Simulation summary

BaAu2GaSi (P4/nmm) by DFT (r2SCAN) -> electronic DOS in a window of about ±0.2 eV centered on the Fermi energy 0.419 states/eV per atom
Pt2Ni3 (Pm) by AM05 (remark: doubtful: it includes the strain energy of another functional's geometry) -> E_form -0.02 eV per atom